Computed values

wurtzite AlN with 8.33% B on the cation sublattice (uniform switching path through layered-hexagonal, (0001) film, ε_biax = -3%, one quasirandom Al44B4N48 cell) was studied in r²SCAN+rVV10, where its transition-state cell volume normalized per cation site equals 19.08 Å³, its c/a (TS) equals 1.683 and its theoretical band gap Eg (at the transition state) equals 4.37 eV. An O atom (bonded to 2 In and 2 Zn; to 2 In and 1 Zn without the defect; 2.98 Å from the defect) at an O vacancy holding one H (charge -1; as H on metal; the missing O was bonded to 1 In, 1 Ga and 2 Zn; nearest metals Ga at 1.2 Å, Ga at 1.7 Å, Ga at 2.8 Å, Zn at 3.0 Å and In at 3.3 Å) in InGaZnO4 (amorphous, quench rate = 3 K/ps) was studied in LAK on r²SCAN geometries (remark: such values missed their lab check; a learned potential made the glass; it may ionize in a larger cell; metals trap two of the electrons, and in HSE06 such forms are almost never as stable as charge +1), where its ¹⁷O quadrupole coupling constant (C_Q) equals 2.53 MHz. a restructured amorphous SiO2 surface bearing OH groups following uptake of 2.8 HCl per nm² (in-plane supercell area: 1.45 nm2) was studied in r²SCAN+rVV10 (remark: a rebuilt layer, which a real surface needn't reach; from a provisional projection; one patch of a glass that a learned potential made), where its ⟨ICOHP⟩ of Cl–Si bonds, added Cl bound to 1 Si equals -8.10 eV and its average Cl–Si ICOBI of added Cl atoms coordinated to 1 Si equals 0.89. Within r2SCAN, Mo on the Ga site in gallium monoarsenide (remark: this charge state isn't settled) is found to have a d_min(Mo–As), q = 0 of 2.49 angstrom and a Mo displacement from the ideal lattice site, charge state 0 of 0.06 angstrom.